{"formula": "GeSb7", "sg": "R3m", "xc": "MACE-MPA-0 (machine-learned potential)", "bulk modulus [GPa]": 35}
{"formula": "In2Ga2P3As", "sg": "R3m", "case": "-3% uniaxial strain along [0001]", "xc": "PBEsol", "volume [Å³ per atom]": 23}
{"formula": "WMoTe4", "case": "atomically thin sheet, both in-plane lattice constants changed by -0.8%", "xc": "HSE06@PBE", "ionization potential [eV]": 4.9}
{"formula": "SnSi2Ge3", "sg": "I-4m2", "case": "under biaxial strain of +1% in the (001) plane", "xc": "PET-OMat-S (machine-learned potential)", "lowest optical phonon at the zone centre (negative if imaginary) [cm⁻¹]": 61.94}